First-principles data

transition-state theory on HSE06-D3(BJ)//r2SCAN+rVV10 predicts that (benzene)(1,3-cyclohexadiene)ruthenium adsorbed on a full inhibitor layer of acetic acid (bound by AcOH + NH2* → C2H3O2* + NH3; 4.3 per nm²) on NH2/NH-terminated amorphous Si3N4 (4.3 NH2/nm², 4.3 NH/nm²) (1.16 nm² supercell) (remark: not checked against measurements; one patch of a glass that a learned potential made; the slab has a lower form; with estimated vibrations) has an Arrhenius E_des for intact molecular desorption at 250 °C of 0.74 eV, a 150 °C rate constant for desorption as the intact molecule, as log10(k/s⁻¹) of 9.1, a 250 °C rate constant for desorption as the intact molecule, as log10(k/s⁻¹) of 10.8 and a 350 °C rate constant for desorption as the intact molecule, as log10(k/s⁻¹) of 11.9. transition-state theory on rev-vdW-DF2//r2SCAN+rVV10 gives MoO2Cl2 adsorbed on Ru(0001) with a (2×2) overlayer of 0.25 ML O in hcp hollow sites (1.01 nm² supercell) (remark: not checked against measurements) an Arrhenius E_des for intact molecular desorption at 250 °C of 1.89 eV, a 150 °C rate constant for desorption as the intact molecule, as log10(k/s⁻¹) of -4.7, a 250 °C rate constant for desorption as the intact molecule, as log10(k/s⁻¹) of -0.4, a 350 °C rate constant for desorption as the intact molecule, as log10(k/s⁻¹) of 2.5 and a 450 °C rate constant for desorption as the intact molecule, as log10(k/s⁻¹) of 4.6.